With HSEsol, we obtain for a neutral In-on-Ga antisite in In3GaP2Sb2 (R3m) (32-atom cell) an electronic density of states near the Fermi level (within about 0.4 eV) of 0.027 states/eV per atom.